* amorphous Ga2O3, Ga atom (bonded to 4 O; 3.35 Å from the defect) at an O vacancy (charge 0; the missing O was bonded to 3 Ga; nearest metals Ga at 1.4 Å, Ga at 1.5 Å, Ga at 2.8 Å, Ga at 3.2 Å and Ga at 3.3 Å): DFT-r2SCAN (remark: such values missed their lab check; a learned potential made the glass) NQCC C_Q for Ga-71 16.3 MHz, quadrupole asymmetry parameter η 0.60